Simulation summary

PBEsol run on Ni2Zn2BiAs (space group P4mm, tetragonal) (remark: without LO-TO splitting) finished: highest phonon wavenumber at q = 0 (without LO–TO splitting) = 225 cm^-1